Computed values

| crystal | symmetry | system | method | remark | result |
|---|---|---|---|---|---|
| SrNiAg | P21/m | - | r²SCAN | - | cell volume per atom 23 A^3/atom |
| CdZnTe2 | P-4m2 | - | HSE06 | - | calculated bandgap energy 1.8 eV |
| AuGaZrO4 | C2/c | - | r²SCAN | - | cell volume per atom 14 A^3/atom |
| Ta2Te5 | Pmm2 | - | r2SCAN+rVV10 | - | cell volume per atom 28 A^3/atom |
| Cu2ZnSiO4 | I-42m | - | r²SCAN | - | magnetic moment 0.0 Bohr magnetons per atom |
| Zn2W3O8 | P213 | - | r2SCANh | - | magnetic moment 0.0 Bohr magnetons per atom |
| Fe2AlSb | P3m1 | - | r2SCAN+rVV10 | - | D_calc 6.22 g/cc; formation energy ΔE_cp relative to the most competing phases 164 meV/atom; E_coh per atom 4.10 eV atom⁻¹; electronic DOS g(E_F) 0.49 per eV per atom |
| GaMoO2 | P2/m | - | r²SCAN | - | magnetic moment 0.0 Bohr magnetons per atom |
| Sr2Ga2O5 | Pbca | - | r2SCANh | - | cell volume per atom 14 A^3/atom |
| Ti3VN4 | P63/mmc | - | r²SCAN | - | D_calc 5.59 g/cc; formation energy ΔE_cp relative to the most competing phases 69 meV/atom; E_coh per atom 6.46 eV atom⁻¹; electronic DOS g(E_F) 0.47 per eV per atom |
| CsCeMnCl7 | P42/mmc | - | r2SCAN+U | - | maximum magnetic moment on an individual atom 4.47 Bohr magnetons; magnetisation μ_0M 0.00 T; E(lowest non-FM order) − E(FM) -7 meV per magnetic atom |
| K2BaTe2 | P-3m1 | - | r2SCAN+rVV10 | - | calculated bandgap energy 2.7 eV |
| Cu2CTe3 | Imm2 | - | r2SCAN+rVV10 | - | ΔE_f 0.4 eV atom⁻¹ |
| YPt | Pm-3m | - | r²SCAN | - | magnetic moment 0.0 Bohr magnetons per atom |
| K3TiMn2As3S | Cm | - | r2SCAN+rVV10 | - | cell volume per atom 28 A^3/atom |
| Bi3GaTe6 | C2/m | - | r2SCAN+rVV10 | - | calculated E_g^dir 0.65 eV |
| Pt2NiIn | P4/mmm | - | r²SCAN | - | cell volume per atom 15 A^3/atom |
| BaAuGaSe3 | C2/m | - | r²SCAN | - | magnetic moment 0.0 Bohr magnetons per atom |
| HgIn2SnAs4 | I-42m | - | r2SCAN+rVV10 | - | magnetic moment 0.0 Bohr magnetons per atom |
| PrEuTiO4 | P21 | - | r2SCAN+U | - | D_calc 6.88 g/cc; formation energy ΔE_cp relative to the most competing phases 30 meV/atom |
| Ba4CuO4 | Cmc21 | - | r²SCAN | - | D_calc 6.13 g/cc; formation energy ΔE_cp relative to the most competing phases 43 meV/atom; E_coh per atom 5.01 eV atom⁻¹; electronic DOS g(E_F) 0.02 per eV per atom |
| Ti2NbO5 | Cc | - | r2SCAN+U | - | ΔE_f -3.0 eV atom⁻¹ |
| Fe11O16 | R-3m | - | r2SCAN+U | - | K_0 178 GPa |
| NdBi2 | Cmce | - | r2SCAN+rVV10 | - | cell volume per atom 32 A^3/atom |
| ScW4B | Cmcm | - | r²SCAN | - | ΔE_f -0.1 eV atom⁻¹ |
| YMnCo4 | F-43m | - | r²SCAN | - | ΔE_f -0.1 eV atom⁻¹ |
| Ti5Fe6Ga(011) surface | Cmmm | no spin | r²SCAN | - | surface energy per unit area 3.2 J m-2 |
| CmFe2 | Fd-3m | - | r²SCAN | - | ΔE_f 0.0 eV atom⁻¹ |
| CrTaO4 | Pmmm | - | r²SCAN | the magnetic order is undecided | maximum magnetic moment on an individual atom 2.42 Bohr magnetons; magnetisation μ_0M 0.52 T; abs((N_↑ − N_↓)/(N_↑ + N_↓)) at E_F 77 %; E(lowest non-FM order) − E(FM) 1 meV per magnetic atom |
| Y2PtAs2 | P63mc | - | r²SCAN | - | shear modulus 45 GPa; modulus of elasticity in tension 117 GPa |
| Al2MoO6 | P42/mnm | - | r²SCAN | - | calculated bandgap energy 1.2 eV |
| Au3SbSe4 | C2/m | no spin | r2SCAN+rVV10 | - | D_calc 8.67 g/cc; E_coh per atom 3.23 eV atom⁻¹ |